{"formula": "Heusler Rh2HfAl", "xc": "r2SCAN meta-GGA", "formation energy [eV atom⁻¹]": -1.09}
{"formula": "antifluorite rubidium monoxide", "xc": "r2SCAN+rVV10", "volumetric mass density [g/cc]": 4.13, "decomposition energy ΔEd (compound minus competing phases) [meV/atom]": -151, "E_coh [eV atom⁻¹]": 2.61, "measured": "density = 4 g/cm³, cohesive energy = 2.58 eV per atom (heats of formation)"}
{"formula": "tetragonal Li2BaTa2O7", "sg": "#139", "xc": "HSE06 hybrid DFT", "calculated electronic band gap [eV]": 3.69}
{"formula": "alpha-sodium hydroxide", "sg": "#63", "xc": "the Bethe-Salpeter equation (on r2SCAN's bands)", "BSE binding energy of the lowest singlet exciton [eV]": 1.368, "E(first bright exciton) − E(S1) [meV]": 0.000, "total oscillator strength of the lowest bright exciton [per nm³]": 1.69, "f_osc (first bright exciton, optimal polarization) [per nm³]": 5.1, "singlet–triplet energy gap ΔEST [meV]": 244.6}
{"formula": "tetragonal RbInAl2Te4", "sg": "#97", "xc": "r2SCAN+rVV10", "atomic volume [Å³/atom]": 31.8}
{"formula": "demicheleite-(Cl) (BiSCl)", "sg": "Pnma", "xc": "r2SCAN+rVV10", "volumetric mass density [g/cc]": 5.81, "E_coh [eV atom⁻¹]": 3.13, "measured": "density = 6.04 g/cm³ (298 K, X-ray)"}
{"formula": "tetragonal Tl2IBr", "sg": "#123", "xc": "r2SCAN+rVV10", "magnetic moment [μ_B/atom]": 0.00}
{"formula": "orthorhombic CuAuS", "sg": "#67", "xc": "HSE06 hybrid DFT", "calculated electronic band gap [eV]": 0.44}
{"formula": "tetragonal YRu2B2", "sg": "#139", "xc": "r2SCAN meta-GGA", "volumetric mass density [g/cc]": 7.05, "decomposition energy ΔEd (compound minus competing phases) [meV/atom]": 63, "E_coh [eV atom⁻¹]": 6.37, "total density of states (TDOS) at EF [per eV per atom]": 0.37}
{"formula": "trigonal BaAlSiH", "sg": "#156", "case": "temperature: 300", "xc": "self-consistent phonons (a learned potential corrected by r2SCAN, on DFT's structure as the potential relaxed it when warm)", "lowest static phonon frequency in the supercell at 300 K (SCPH, r2SCAN-corrected potential) [cm^-1]": 46, "static ω of the softest cell-doubling phonon (T = 300 K, SCPH, r²SCAN-corrected ML potential) [cm^-1]": 72, "static frequency of the lowest Γ-point optical phonon at 300 K from SCPH with an r2SCAN-corrected potential [cm^-1]": 136, "lowest optical ω_static(Γ), if polar (SCPH, 300 K, r2SCAN-corrected MLP) [cm^-1]": 136, "vibrational anharmonicity σ at 300 K calculated by SCPH with an r2SCAN-corrected machine-learning force field": 0.31, "SCPH lattice vibrational free energy at 300 K (r2SCAN-corrected machine-learned force field) [meV/atom]": 37.1}
{"formula": "triclinic Th2WTeO10", "sg": "#2", "xc": "r2SCAN meta-GGA", "atomic volume [Å³/atom]": 14.8}
{"formula": "Hg2MoO2F4", "sg": "P1", "xc": "DD-r2SCANH with spin-orbit coupling", "calculated electronic band gap [eV]": 4.13}